Within DFT (r2SCAN), PbGe7 (lead germanide) in No. 25 is found to have a density of states within about 0.2 eV of the Fermi energy of 0.039 states/eV per atom.
Within DFT-LDA, rock-salt GdBi (-0.8% biaxial strain in the (111) plane) (remark: doubtful) is found to have a density of states within about 0.2 eV of the Fermi energy of 0.158 states/eV per atom and a spin polarization ratio near the Fermi energy of 14.66 %.
hexagonal CsCrCl3 in No. 194 (no spin) was studied in DFT (PBEsol), where its density of states within about 0.2 eV of the Fermi energy equals 1.977 states/eV per atom.
MoZrN2 in P-6m2 was studied in DFT (PBEsol), where its density of states within about 0.2 eV of the Fermi energy equals 0.561 states/eV per atom and its average vF equals 2.711 10⁵ m/s.